Computed values

We ran PBEsol on r2SCAN+rVV10 geometries on a t-Hf0.5Zr0.5O2 (101) slab in vacuum (P42/nmc, 3 cation layers) (4 H2O adsorbed on each side of the slab per 45 Å² cell, Hf and Zr on alternating planes, indexed to a 3.6 × 3.6 × 5.2 Å bulk cell) (remark: not checked against measurements) and found that its total energy of the corresponding bulk phase relative to the bulk m-phase (P21/c) is 106.6 meV per cation. When a free-standing (110) film of 8 cation layers cut from tetragonal (P42/nmc) HfO2 (indexed on a 3.6 × 3.6 × 5.2 Å cell, with 2 × (O replaced by 2 F) on each face per 26 Å² cell) is calculated with one-shot HSE06 on r2SCAN+rVV10 orbitals and geometries (remark: not checked against measurements), the total energy of the corresponding bulk phase relative to the bulk m-phase (P21/c) is 155.5 meV per cation. We ran one-shot HSE06 on r2SCAN+rVV10 orbitals and geometries on a free-standing (111) film of 5 cation layers cut from cubic P-43m ZrO2 (with 2 × (O replaced by NH) on each face per 45 Å² cell) (remark: not checked against measurements) and found that its total energy of the corresponding bulk phase relative to the bulk m-phase (P21/c) is 126.6 meV per cation.